Computed values

Compound & System & Method & Remark & Result \\
\hline
bare a-Al₂O₃ & O atom (bonded to C, and to Al of the surface) of intact adsorbed acetylacetone (enol), coverage 0.90 per nm² & PBEsol ΔSCF on r²SCAN+rVV10 geometries & not checked against measurements; one small patch, and a learned potential made the glass; at best metastable, as a reacted form is lower & core-level O 1s binding-energy shift (relative to O bonded to C in gaseous Hacac) 0.12 eV \\
m-HfO₂(010) between Pt(111) electrodes & O atom (bonded to 3 Hf at 2.03 to 2.16 Å; 0.5 Å from the defect's centre; 3.7 Å into the monoclinic HfO2(010) from the electrode's outer plane) at an O vacancy (4.1 Å into the monoclinic HfO2(010) from the electrode's outer plane) in a stack & LAK ΔSCF on r²SCAN geometries & atoms' shifts narrowly missed their lab check; one small model of the interface; atoms move off their sites; the defect has rebonded away from its first site & core-level O 1s binding-energy shift (relative to the same atom without the defect) 0.87 eV \\
a-HfO₂-coated a-In₃GaZn₂O₈ & O atom (bonded to 3 Hf at 2.08 to 2.17 Å; 0.8 Å into the amorphous HfO2 from the interface) in a stack & PBEsol ΔSCF on HSE06 geometries & atoms' shifts narrowly missed their lab check; one small model of the interface & core-level O 1s binding-energy shift (relative to the mean line inside the amorphous HfO2) 0.08 eV; initial-state part of the O 1s shift (relative to the mean line inside the amorphous HfO2) 0.16 eV; final-state (screening) part of the O 1s shift (relative to the mean line inside the amorphous HfO2) -0.08 eV \\
amorphous In-Ga oxide (In:Ga = 2:1) & O atom (neighbours Ga at 1.88 Å (which has 5 O), Ga at 1.98 Å (6 O), In at 2.18 Å (5 O), In at 2.50 Å (4 O); 2.75 Å from the defect) at an O vacancy (charge 0; the missing O was bonded to 4 In; nearest metals In at 1.6 Å, In at 2.2 Å, In at 2.2 Å, In at 2.6 Å and In at 3.6 Å) & LAK ΔSCF on r²SCAN geometries & not checked against measurements; a learned potential made the glass & core-level O 1s binding-energy shift (relative to its element's mean in the defect-free film) -0.08 eV \\
a-HfO₂-coated a-InGaZnO₄ & O atom (bonded to 3 Hf at 2.10 to 2.19 Å; 2.4 Å from the defect's centre; 2.0 Å into the amorphous HfO2 from the interface) at an O vacancy (charge +2; 3.3 Å into the amorphous HfO2 from the interface) in a stack & PBEsol ΔSCF on HSE06 geometries & atoms' shifts narrowly missed their lab check; one small model of the interface & core-level O 1s binding-energy shift (relative to the mean line inside the amorphous HfO2 without the defect) 0.54 eV; initial-state part of the O 1s shift (relative to the mean line inside the amorphous HfO2 without the defect) 0.66 eV; final-state (screening) part of the O 1s shift (relative to the mean line inside the amorphous HfO2 without the defect) -0.12 eV \\
a-Al₂O₃-coated a-SiO₂ & O atom (bonded to 1 H at 0.96 Å, 1 Si at 1.71 Å and 1 Al at 1.83 Å; bonded to the added H; 0.4 Å into the amorphous Al2O3 from the interface) at an O vacancy with added 2 H (charge +2; 0.4 Å into the amorphous Al2O3 from the interface) in a stack & r²SCAN ΔSCF on HSE06 geometries & atoms' shifts narrowly missed their lab check; one small model of the interface; includes a wider rearrangement of the stack & core-level O 1s binding-energy shift (relative to the mean line inside the amorphous Al2O3 without the defect) 3.31 eV \\
rhombohedral AlLaO₃ & magnesium–silicon defect pair (Mg_Al–Si_Al), charge 0, atom: O with 1 Si at 1.75 Å, 1 Mg at 2.06 Å and 4 La at 2.53 to 2.86 Å, 1.7 Å from the defect & PBEsol ΔSCF on r²SCAN geometries & such values missed their lab check & core-level O 1s binding-energy shift (relative to the perfect crystal) 0.17 eV \\
a-ZrO₂-coated a-Al₂O₃ & O atom (bonded to 2 Al at 1.74 Å and 1 Zr at 2.50 Å; 1.7 Å from the defect's centre; 1.8 Å into the amorphous Al2O3 from the interface) at an O vacancy (charge +2; 3.0 Å into the amorphous Al2O3 from the interface) in a stack & r²SCAN ΔSCF on HSE06 geometries & atoms' shifts narrowly missed their lab check; one small model of the interface; includes a wider rearrangement of the stack; includes this model's interface dipole & core-level O 1s binding-energy shift (relative to the mean line inside the amorphous ZrO2 without the defect) 0.92 eV \\
hydroxylated hexagonal La₂O₃(0001) surface at a coverage of 10.0 OH nm⁻² & surface O atom (bonded to H and 3 La; donating an H bond to O; 0.8 Å below the adsorbate-free surface's top heavy atom) beside reacted HCOOH (split into CHO2 (on La) and H (on O)), coverage 0.83 per nm² & HSE06 ΔSCF on r²SCAN+rVV10 geometries & its lab check passed, but had no case like this; one of several forms of this termination; the surface is metastable, as it has a lower form; the substrate's O line converged slowly; other products may be lower; a little less sure, as it converged slowly & core-level O 1s binding-energy shift (relative to the substrate's own line) 1.80 eV \\
amorphous In-Ga oxide (In:Ga = 1:1) & O atom (of a hydroxyl; neighbours In at 2.09 Å (which has 6 O), In at 2.23 Å (5 O); H at 0.980 Å; 0.98 Å from the defect) at interstitial H (charge -1; as a hydroxyl; nearest metals Ga at 2.4 Å, In at 2.5 Å, In at 2.6 Å, Ga at 2.6 Å and Ga at 2.8 Å) & LAK ΔSCF on r²SCAN geometries & a learned potential made the glass; it may ionize in a larger cell; metals trap two of the electrons, and in HSE06 such forms are almost never as stable as charge +1; includes a lasting rearrangement of the glass; without the cell's charged background, about 0.2 eV higher per unit of positive charge & core-level O 1s binding-energy shift (relative to its element's mean in the defect-free film) 0.25 eV \\
cubic Y₂O₃ & germanium–hafnium defect pair (Ge_Y–Hf_Y), charge 0, on the Y site with 6 O at 2.28 Å and the Y site with 6 O at 2.25 to 2.33 Å, atom: O with 1 Hf at 2.09 Å and 2 Y at 2.20 to 2.21 Å, 2.1 Å from the defect & PBEsol ΔSCF on r²SCAN geometries & such values missed their lab check & core-level O 1s binding-energy shift (relative to the perfect crystal) -0.31 eV \\
Al₂O₃/As-terminated In₀.₅Ga₀.₅As(001) & added O atom (bonded to 1 As at 1.79 Å and 1 In at 2.08 Å with an angle of 125°; 1.5 Å into the In0.5Ga0.5As from the interface) at an As dangling bond (backed by one As, one Ga and one In) with O in place of the As (charge 0; 1.5 Å into the In0.5Ga0.5As from the interface) in a stack & r²SCAN ΔSCF on HSE06 geometries & atoms' shifts narrowly missed their lab check; one small model of the interface; the alloy is an ordered stand-in; includes this model's interface dipole & core-level O 1s binding-energy shift (relative to the mean line inside the amorphous Al2O3 without the defect) -3.08 eV \\